DFT results

When Li₂ZnSnO₄ (space group Pc, monoclinic) is calculated with r²SCAN, the electron effective mass m* is 0.40 m₀.
When Sr2SiTe2Se2 (space group P21/m) is calculated with r2SCAN+rVV10, the electron effective mass m* is 0.44 m₀.
When Na3UGe2Se6 (space group C2/m) is calculated with r2SCAN+rVV10, the electron effective mass m* is 9.50 m₀.
When Li₅BrCl₄ (space group C2/m, monoclinic) is calculated with r²SCAN, the electron effective mass m* is 0.46 m₀.
When Cu₂TeI₄ (space group I4/m, tetragonal) is calculated with r2SCAN+rVV10, the electron effective mass m* is 0.89 m₀.
When La₃BiO₇ (space group Cmcm, orthorhombic) is calculated with r²SCAN, the electron effective mass m* is 0.76 m₀.
We ran r²SCAN on YAg₂O₄ (space group C2/c, monoclinic) and found that its electron effective mass m* is 2.20 m₀.
When C₄H₄ClN₃ (space group P2₁/c, monoclinic) is calculated with r2SCAN+rVV10, the electron effective mass m* is 12.00 m₀.
When Rb₂CuMnSe₄ (space group Fddd, orthorhombic) is calculated with r2SCAN+rVV10, the electron effective mass m* is 0.89 m₀.
When AcCuIO₆ (space group C2, monoclinic) is calculated with r²SCAN, the electron effective mass m* is 6.70 m₀.
We ran r2SCAN+rVV10 on Cs₃LaAc₂Te₆ (space group C2/m, monoclinic) and found that its electron effective mass m* is 0.52 m₀.
We ran r²SCAN on melilite-type Dy₂Be₂GeO₇ and found that its electron effective mass m* is 0.50 m₀.